DFT results

* (001)-oriented tetragonal CaCu9Sn4 surface in I4/mcm, tetragonal: r2SCAN meta-GGA work function 3.74 eV
* tetragonal Ta3NbSe2 in P4mm, tetragonal: r²SCAN+D4 density 11.52 g/cm³, energy above competing phases 9 meV/atom, states at Fermi level 0.60 per eV per atom
* cubic Th3Ni3Sn4 in I-43d, cubic: r2SCAN meta-GGA net magnetic moment 0.00 μB per atom
* monoclinic Cd2ZnTe3 in Cc, monoclinic: rev-vdW-DF2 volume 32.9 Å³ per atom
* V3SiC2 in P63/mmc, interstitial Fe: r2SCAN meta-GGA (remark: with the framework broken) binding energy of one added Fe atom -1.21 eV
* orthorhombic AgMg2AlSe4 in Pmn2_1, orthorhombic: r2SCAN meta-GGA theoretical band gap 2.57 eV
* Zr6ZnGa in Pm-3, (111) surface: r2SCAN meta-GGA surface energy 1.78 J/m²
* orthorhombic Sc3CoC4 in Immm, orthorhombic: r2SCAN meta-GGA shear modulus 132 GPa, Young's modulus 318 GPa